amorphous phase of In-Ga-Zn-O with 2:1:3 cation stoichiometry, Zn atom (bonded to 4 O; 2.68 Å from the defect) at interstitial H (charge -1; as a hydroxyl; nearest metals Zn at 2.4 Å, Ga at 2.4 Å, Zn at 2.4 Å, Zn at 2.7 Å and Ga at 3.1 Å) / LAK on r2SCAN geometries (remark: such values missed their lab check; a learned potential made the glass; it may ionize in a larger cell; metals trap two of the electrons, and in HSE06 such forms are almost never as stable as charge +1) / quadrupole coupling C_Q of ⁶⁷Zn -13.1 MHz